{"formula": "BeP2O4F4", "sg": "#122", "xc": "HSE06", "calculated VBM–CBM gap [eV]": 8.3}
{"formula": "MgCuAs", "sg": "P4/nmm", "xc": "r2SCAN", "calculated VBM–CBM gap [eV]": 0.1}
{"formula": "NaVSi2O6", "sg": "Pbcn", "xc": "r2SCAN+U", "calculated VBM–CBM gap [eV]": 1.8}
{"formula": "ZrMnGe", "sg": "#189", "xc": "r2SCAN", "calculated VBM–CBM gap [eV]": 0.0}